Within RPBE on r²SCAN geometries, vacancy-assisted vanadium migration in TaB$_{2}$ (P6/mmm) (substitutional on the Ta site, paired with V_Ta) (remark: not checked against measurements; activation energies built on it missed their lab check) is found to have a migration barrier within the (001) plane of 5.42 eV, an E$_{m}$ (3D), upper bound of 7.79 eV and a highest saddle-point energy for solute jumps, relative to the most stable solute–vacancy pair of 3.95 eV. Within RPBE, the Si–vacancy pair moving on the Ni sublattice in Ni (path: the lowest for long-range travel) is found to have a migration energy barrier of 0.90 eV. Within r²SCAN, vacancy-assisted Fe migration in Ni$_{3}$Si (Pm-3m) (substitutional on the Ni site, paired with V_Ni) (remark: not checked against measurements; an upper bound; activation energies built on it missed their lab check) is found to have a migration barrier in all three dimensions of 1.14 eV and a highest saddle-point energy for solute jumps, relative to the most stable solute–vacancy pair of 0.73 eV. diffusion of the O self-interstitial along the (100) twin boundary in monoclinic HfO2 (charge -2) was studied in GGA-PBEsol (remark: the same calculation in r2SCAN missed its lab check; no finite-size charge correction), where its migration energy barrier in the [010] direction equals 0.61 eV, its migration energy barrier in the [001] direction equals 0.20 eV and its lowest-direction migration energy relative to bulk equals -0.02 eV. Interstitial Ta (Ta$_{\mathrm{i}}$) diffusion in V$_{2}$N (P-31m) was studied in PBEsol on r²SCAN geometries (remark: not checked against measurements; a lower path may be missing), where its migration barrier within the (001) plane equals 1.78 eV, its E$_{m}$ (3D), upper bound equals 2.70 eV, its formation energy of the highest transition state for Ta migration, referenced to bulk Ta equals 7.40 eV and its interstitial migration energy E$_{m}$ along a path that never takes a substitutional site equals 2.58 eV. diffusion of the pair of substitutional Cu and a vacancy on Ta sites in bulk WC-type TaN was studied in r²SCAN (remark: not checked against measurements; not relaxed in its magnetic state), where its activation energy for migration equals 2.97 eV. Within RPBE on r²SCAN geometries, vacancy-assisted Sn migration in AuAl$_{2}$ (Fm-3m) (substitutional on the Al site, paired with V_Al) (remark: not checked against measurements; activation energies built on it missed their lab check) is found to have a migration barrier in all three dimensions of 0.89 eV and a highest saddle-point energy for solute jumps, relative to the most stable solute–vacancy pair of 0.81 eV. Vacancy-assisted Cd migration in TiSi$_{2}$ (Fddd) (substitutional on the Si site, paired with V_Si, lattice parameters a < b < c) was studied in RPBE on r²SCAN geometries (remark: not checked against measurements; activation energies built on it missed their lab check), where its migration barrier within the (001) plane equals 1.00 eV, its E$_{m}$ (3D), upper bound equals 1.17 eV and its highest saddle-point energy for solute jumps, relative to the most stable solute–vacancy pair equals 0.91 eV. Within RPBE on r²SCAN geometries, vacancy-assisted Cr migration in VN (P-6m2) (on the V sublattice, in a pair with one V vacancy) (remark: not checked against measurements; activation energies built on it missed their lab check) is found to have a migration barrier within the (001) plane of 2.60 eV, an E$_{m}$ (3D), upper bound of 2.66 eV and a highest saddle-point energy for solute jumps, relative to the most stable solute–vacancy pair of 2.66 eV. Within HSE, interstitial N (N$_{\mathrm{i}}$) diffusion in rutile SnO$_{2}$ (path: the lowest for long-range travel along one line, charge +1) (remark: a change of spin could lower the barrier; not checked against measurements) is found to have a migration energy barrier of 1.69 eV. Vacancy-assisted Hf migration in Ti$_{5}$Si$_{3}$ (P6$_{3}$/mcm) (substitutional on the Ti site, paired with V_Ti) was studied in r²SCAN (remark: not checked against measurements; a structure wasn't relaxed in its final electronic state; activation energies built on it missed their lab check), where its diffusion barrier along [001] equals 2.93 eV, its E$_{m}$ (3D), upper bound equals 3.81 eV and its highest saddle-point energy for solute jumps, relative to the most stable solute–vacancy pair equals 2.93 eV. diffusion of the pair of substitutional Mg and a vacancy on Si sites in bulk C11b MoSi2 was studied in r²SCAN (remark: not checked against measurements), where its activation energy for migration equals 0.86 eV. Within r²SCAN, vacancy-assisted Ge migration in NbAl$_{3}$ (I4/mmm) (substitutional on the Al site, paired with V_Al) (remark: not checked against measurements; activation energies built on it missed their lab check) is found to have a migration barrier within the (001) plane of 1.24 eV, an E$_{m}$ (3D), upper bound of 1.53 eV and a highest saddle-point energy for solute jumps, relative to the most stable solute–vacancy pair of 1.03 eV. Interstitial Br (Br$_{\mathrm{i}}$) diffusion in wurtzite BeO (path: the lowest for long-range travel within one plane, charge +1) was studied in HSE (remark: not checked against measurements), where its migration energy barrier equals 2.25 eV. Within RPBE on r²SCAN geometries, vacancy-assisted La migration in Ag (Fm-3m) (substitutional on the Ag site, paired with V_Ag) (remark: not checked against measurements) is found to have a migration barrier in all three dimensions of 0.45 eV, a highest saddle-point energy for solute jumps, relative to the most stable solute–vacancy pair of 0.12 eV and an impurity–vacancy binding energy (positive if attractive) of 0.28 eV. Within PBEsol on r²SCAN geometries, Ni migration by the vacancy mechanism in NbC (Fm-3m) (on C's site, paired with a vacancy of C) (remark: not checked against measurements; the ideal crystal is unstable in this method; activation energies built on it missed their lab check) is found to have a migration barrier in all three dimensions of 2.59 eV and a highest saddle-point energy for solute jumps, relative to the most stable solute–vacancy pair of 1.87 eV.